Calculated properties

Crystal & System & Theory & Remark & log10 k$_∞$ at 100 °C (upper limit, k$_∞$ in cm³ molecule⁻¹ s⁻¹) & log10 k$_∞$ at 200 °C (upper limit, k$_∞$ in cm³ molecule⁻¹ s⁻¹) & log10 k$_∞$ at 300 °C (upper limit, k$_∞$ in cm³ molecule⁻¹ s⁻¹) & log10 k$_∞$ at 400 °C (upper limit, k$_∞$ in cm³ molecule⁻¹ s⁻¹) \\
\hline
the gas-phase reaction Al(CH3CH(CH3)O)(CH3)2 + Si(NH2)(OSiH3)3 → Al(NHSi(OSiH3)3)(CH3)2 + CH3CH(CH3)OH & second reactant: a molecular model of an amino group on oxide; surface modeled: silicon oxynitride & collision-limit rate theory on PBE0-D3(BJ)//ωB97X-D3(BJ) & not checked against measurements; no saddle was found, and the real rate may be far lower; the pair has a much lower bound form, so the molecule may stay on the site instead; the new group bends back onto the metal, which a surface may not allow; the path was sought to a higher form of the product, so it may be slower & -13.0 & -12.6 & -12.3 & -12.0 \\
gas-phase oxidative addition RhCp(CO) + PH3 → RhH(PH2)Cp(CO) & - & collision theory for hard spheres 5 Å across & not checked against measurements; no saddle was found, and the real rate may be far lower; may be far slower at low pressure & -9.4 & -9.3 & -9.3 & -9.3 \\
gas-phase reaction Rh(Me-amd)(CO) + HBr → RhH(Me-amd)Br(CO) & Me-amd: N,N'-dimethylacetamidinate & collision theory for hard spheres 5 Å across & not checked against measurements; no saddle was found, and the real rate may be far lower; may be far slower at low pressure & -9.5 & -9.5 & -9.4 & -9.4 \\
gas-phase formation of TaH$_2$F$_3$ and AlH$_2$F from TaHF$_4$ and AlH$_3$ via ligand exchange & - & collision-limit rate theory on PBE0-D3(BJ)//ωB97X-D3(BJ) & not checked against measurements; no saddle was found, and the real rate may be far lower; the pair may be trapped as a complex & -9.5 & -9.4 & -9.4 & -9.3 \\
the gas-phase ligand exchange Sn(C2H5)Cl + Zn(C2H5)2 → Sn(C2H5)2 + Zn(C2H5)Cl & - & collision-limit rate theory on CCSD(T)//ωB97X-D3(BJ) & not checked against measurements; no saddle was found, and the real rate may be far lower & -10.0 & -10.1 & -10.1 & -10.1 \\
the gas-phase protolysis GaF3 + (CH3)2NNH2 → Ga(CH3N(CH3)NH)F2 + HF & - & collision-limit rate theory on CCSD(T)//ωB97X-D3(BJ) & the same calculation in ωB97M-V missed its lab check on rates; no saddle was found, and the real rate may be far lower; the pair may be trapped as a complex & -13.1 & -12.5 & -12.1 & -11.9 \\
gas-phase abstraction pathway from B(CH$_3$)$_3$ + F to B(CH$_2$)(CH$_3$)$_2$ + HF & - & collision theory for hard spheres 5 Å across & not checked against measurements; no saddle was found, and the real rate may be far lower; one step's saddle wasn't found in DFT & -9.2 & -9.2 & -9.1 & -9.1 \\
the gas-phase ligand exchange VCl4 + BH3 → VHCl3 + BH2Cl & - & collision-limit rate theory on PBE0-D3(BJ)//ωB97X-D3(BJ) & not checked against measurements; no saddle was found, and the real rate may be far lower; a second search found a slower path, over a saddle & -11.7 & -10.8 & -10.1 & -9.7 \\
gas-phase protolysis Ir(acac)(cod) + HN(CH3)2 → Ir(N(CH3)2)(cod) + Hacac & Hacac: acetylacetone (enol), acac: acetylacetonate, cod: 1,5-cyclooctadiene & collision-limit rate theory on PW6B95-D3(BJ)//ωB97X-D3(BJ) & the same calculation in ωB97M-V missed its lab check on rates; no saddle was found, and the real rate may be far lower & -30.6 & -25.8 & -22.6 & -20.4 \\
gas-phase formation of MoH$_2$F$_4$ and AlH$_2$F from MoHF$_5$ and AlH$_3$ via ligand exchange & - & collision theory for hard spheres 5 Å across & not checked against measurements; no saddle was found, and the real rate may be far lower; the pair may lose H2 instead & -9.4 & -9.3 & -9.3 & -9.2 \\
gas-phase ligand exchange BHCl$_2$ + BH$_3$ → 2 BH$_2$Cl & - & collision theory for hard spheres 5 Å across & not checked against measurements; no saddle was found, and the real rate may be far lower & -9.2 & -9.2 & -9.1 & -9.1 \\
the gas-phase ligand exchange W(CH3)6 + AlCl3 → W(CH3)5Cl + Al(CH3)Cl2 & - & collision theory for hard spheres 5 Å across & not checked against measurements; no saddle was found, and the real rate may be far lower & -9.6 & -9.6 & -9.5 & -9.5 \\
the gas-phase ligand exchange TaH2Br3 + BH3 → TaH3Br2 + BH2Br & - & collision-limit rate theory on PW6B95-D3(BJ)//ωB97X-D3(BJ) & not checked against measurements; no saddle was found, and the real rate may be far lower; the pair may be trapped as a complex & -17.8 & -15.6 & -14.2 & -13.2 \\
gas-phase protolysis Ni(acac)2 + CH3CH(CH3)OH → Ni(CH3CH(CH3)O)(acac) + Hacac & Hacac: acetylacetone (enol), acac: acetylacetonate & collision-limit rate theory on ωB97M-V//ωB97X-D3(BJ) & this method missed its lab check on rates; no saddle was found, and the real rate may be far lower; a ground state's spin is unsure & -23.5 & -20.4 & -18.4 & -17.0 \\
gas-phase formation of MoH$_3$Cl and AlH$_2$Cl from MoH$_2$Cl$_2$ and AlH$_3$ via ligand exchange & - & collision theory for hard spheres 5 Å across & not checked against measurements; no saddle was found, and the real rate may be far lower; the pair may be trapped as a complex & -9.4 & -9.3 & -9.3 & -9.3 \\
the gas-phase ligand exchange TiH2I2 + AlH3 → TiH3I + AlH2I & - & collision-limit rate theory on CCSD(T)//ωB97X-D3(BJ) & not checked against measurements; no saddle was found, and the real rate may be far lower; the pair may be trapped as a complex & -17.1 & -15.3 & -14.1 & -13.2 \\
the gas-phase protolysis RhCl(PF3)2 + HN(CH3)2 → Rh(N(CH3)2)(PF3)2 + HCl & - & collision-limit rate theory on PW6B95-D3(BJ)//ωB97X-D3(BJ) & the same calculation in ωB97M-V missed its lab check on rates; no saddle was found, and the real rate may be far lower; the pair may be trapped as a complex & -20.3 & -18.3 & -16.9 & -16.0 \\
gas-phase reaction between CuCl and SiHCl yielding the insertion product Cu(SiHCl$_2$) & - & collision theory for hard spheres 5 Å across & not checked against measurements; no saddle was found, and the real rate may be far lower; may be far slower at low pressure & -9.5 & -9.4 & -9.4 & -9.3 \\
protolytic elimination of HI from HfH$_2$I$_2$ + H$_2$ to form HfH$_3$I in the gas phase & - & collision-limit rate theory on PBE0-D3(BJ)//ωB97X-D3(BJ) & the same calculation in ωB97M-V missed its lab check on rates; no saddle was found, and the real rate may be far lower & -35.1 & -29.4 & -25.6 & -23.0 \\
the gas-phase protolysis CoCl2 + H2O2 → Co(OOH)Cl + HCl & - & collision-limit rate theory on r2SCAN-D4//ωB97X-D3(BJ) & the same calculation in ωB97M-V missed its lab check on rates; no saddle was found, and the real rate may be far lower & -13.9 & -12.8 & -12.0 & -11.5 \\
the gas-phase ligand exchange ScBr3 + Al(C2H5)3 → Sc(C2H5)Br2 + Al(C2H5)2Br & - & collision-limit rate theory on CCSD(T)//ωB97X-D3(BJ) & not checked against measurements; no saddle was found, and the real rate may be far lower; the pair may be trapped as a complex & -11.4 & -10.8 & -10.4 & -10.1 \\
gas-phase ligand exchange MoHCp(CO)3 + Al(CH3)3 → MoH(CH3)(CO)3 + Al(CH3)2Cp & - & collision-limit rate theory on r2SCAN-D4//ωB97X-D3(BJ) & not checked against measurements; no saddle was found, and the real rate may be far lower & -41.2 & -34.1 & -29.5 & -26.2 \\